Calculated properties

a-GeS2, reaction S-S + NH3 → S-NH2 + H-S of one molecule with one S-S bond, at one 2.02 Å bond picked as typical, with the attacked S bonded to 1 S and 1 Ge, and the leaving S to 1 S and 1 Ge at an angle of 105° to the bond, in the product by r2SCAN+rVV10 (remark: a learned potential made the glass) -> distance between the attacked and leaving S atoms 3.15 Å, S–N distance (attacked atom to the molecule's N) 1.67 Å, separation between the incoming molecule's N and the transferred H 4.97 Å, d(S_leaving–H_transferred) 1.36 Å